{"formula": "a Ga vacancy near the interface of SiO2 on the polar faces of GaN", "case": "6.0 Å into the GaN from interface 1, the Ga face, (0001), of GaN against SiO2, at a site bonded to 4 N", "xc": "TASK", "remark": "one site in one model; one charge is only metastable; the defect moves or rebonds away from this site; the same calculation in HSE06 missed its lab check", "transition level above valence band of GaN (+1/0) [eV]": -0.66}